| Crystal | System | Method | Remark | Result |
|---|---|---|---|---|
| a-SiBCN containing 8 at.% H (Si28B24N54C8H10 cell) | reaction B-N + H2O → B-OH + H-N of one molecule with one B-N bond, at one 1.44 Å bond picked for a low product, with the attacked B bonded to 2 N and 1 C, and the leaving N to 1 H and 2 B at angles of 104° and 114° to the bond | r²SCAN+rVV10 | the glass is a bond-switching model; this glass's gap and easiest reactions may be those of defects | zero-point correction to the energy of the molecule beside the bond before it reacts (relative to the free gas and the empty glass) 0.11 eV; zero-point correction to the transition-state energy (relative to the free gas and the empty glass) 0.02 eV; zero-point correction to the reaction energy (from the free gas and the empty glass) 0.13 eV |
| an isolated pair of neutral He and Rb atoms | lowest electronic state found, the interaction energy over the bare nuclei's repulsion | scalar-relativistic r²SCAN | not checked against measurements | screening function (1.3 Å apart) 0.0118; screening function (1.4 Å apart) 0.00908; screening function (1.5 Å apart) 0.00692; screening function (1.6 Å apart) 0.00523; screening function (1.8 Å apart) 0.00295; screening function (2 Å apart) 0.00167 |